Calculated properties

LAK on r2SCAN geometries run on a-InGaZnO (In:Ga:Zn = 1:3:2), Ga atom (bonded to 4 O; 3.94 Å from the defect) at an O vacancy holding one H (charge +1; as H on metal; the missing O was bonded to 2 In and 1 Ga; nearest metals In at 1.9 Å, In at 2.1 Å, Ga at 2.8 Å, Zn at 3.3 Å and Ga at 3.4 Å) (remark: such values missed their lab check; a learned potential made the glass) finished: C_Q (e²qQ/h) of ⁷¹Ga = 16.9 MHz
LAK on r2SCAN geometries run on amorphous indium gallium oxide with an atomic In:Ga ratio of 1:5, Ga atom (neighbours O at 1.81, 1.82, 1.89 and 1.93 Å; nearest metal Ga at 2.79 Å; 2.06 Å from the defect) at an O vacancy (charge +2; the missing O was bonded to 3 Ga; nearest metals Ga at 1.7 Å, Ga at 2.1 Å, Ga at 2.2 Å, Ga at 2.5 Å and Ga at 3.3 Å) (remark: such values missed their lab check; a learned potential made the glass) finished: C_Q (e²qQ/h) of ⁷¹Ga = 24.6 MHz, EFG asymmetry parameter η = 0.82
HSE06 on r2SCAN geometries run on amorphous gallium zinc oxide with an atomic Ga:Zn ratio of 5:1, Ga atom (bonded to 5 O; 3.70 Å from the defect) at interstitial H (charge -1; as H on metal; nearest metals Zn at 1.7 Å, Ga at 1.7 Å, Zn at 2.5 Å, Ga at 2.9 Å and Ga at 3.1 Å) (remark: such values missed their lab check; a learned potential made the glass; usually not the lowest form at this charge) finished: C_Q (e²qQ/h) of ⁷¹Ga = 15.0 MHz
HSE06 on r2SCAN geometries run on amorphous In-Ga-Zn oxide (In:Ga:Zn = 1:4:1), Ga atom (bonded to 4 O at 1.83 to 1.87 Å) (the highest in coupling of 3 such), defect-free, quenched sample 6 (remark: such values missed their lab check; a learned potential made the glass; the sign means little, as η is near 1) finished: C_Q (e²qQ/h) of ⁷¹Ga = 9.4 MHz
LAK on r2SCAN geometries run on amorphous Ga-Zn oxide (Ga:Zn = 2:1), Ga atom (bonded to 5 O; 3.63 Å from the defect) at an O vacancy (charge 0; the missing O was bonded to 2 Ga and 1 Zn; nearest metals Ga at 1.4 Å, Ga at 1.6 Å, Zn at 2.4 Å, Ga at 3.1 Å and Ga at 3.3 Å) (remark: such values missed their lab check; a learned potential made the glass) finished: C_Q (e²qQ/h) of ⁷¹Ga = 11.8 MHz
HSE06 on r2SCAN geometries run on amorphous indium gallium oxide with an atomic In:Ga ratio of 1:2, Ga atom (bonded to 4 O; to 5 O without the defect; 2.49 Å from the defect) at an O vacancy holding one H (charge +1; as H on metal; the missing O was bonded to 2 In and 2 Ga; nearest metals Ga at 1.9 Å, In at 2.1 Å, In at 2.3 Å, Ga at 2.5 Å and Ga at 3.7 Å) (remark: such values missed their lab check; a learned potential made the glass; the structure isn't a minimum in HSE06) finished: C_Q (e²qQ/h) of ⁷¹Ga = 25.2 MHz
HSE06 on r2SCAN geometries run on amorphous Ga₂O₃ (a-Ga₂O₃), Ga atom (bonded to 4 O; 2.90 Å from the defect) at interstitial H (charge -1; as H on metal; nearest metals Ga at 1.6 Å, Ga at 2.8 Å, Ga at 2.9 Å, Ga at 3.0 Å and Ga at 3.2 Å) (remark: such values missed their lab check; a learned potential made the glass; usually not the lowest form at this charge) finished: C_Q (e²qQ/h) of ⁷¹Ga = 35.0 MHz
LAK on r2SCAN geometries run on amorphous gallium zinc oxide with an atomic Ga:Zn ratio of 1:1, Ga atom (with a share of the trapped electrons; neighbours O at 1.85, 1.88 and 2.09 Å; nearest metal Ga at 2.52 Å; 1.67 Å from the defect) at an O vacancy holding one H (charge -1; as H on metal; the missing O was bonded to 2 Ga and 1 Zn; nearest metals Ga at 1.2 Å, Ga at 1.7 Å, Zn at 2.7 Å, Ga at 3.5 Å and Zn at 3.6 Å) (remark: such values missed their lab check; a learned potential made the glass; metals trap two of the electrons) finished: C_Q (e²qQ/h) of ⁷¹Ga = 29.1 MHz, EFG asymmetry parameter η = 0.63
HSE06 on r2SCAN geometries run on a-InGaZnO (In:Ga:Zn = 1:3:6), Ga atom (bonded to 4 O; 3.54 Å from the defect) at an O vacancy holding one H (charge +1; as H on metal; the missing O was bonded to 1 Ga and 3 Zn; nearest metals Ga at 1.7 Å, Zn at 2.0 Å, Zn at 2.1 Å, Zn at 2.6 Å and Zn at 3.4 Å) (remark: such values missed their lab check; a learned potential made the glass) finished: C_Q (e²qQ/h) of ⁷¹Ga = 15.0 MHz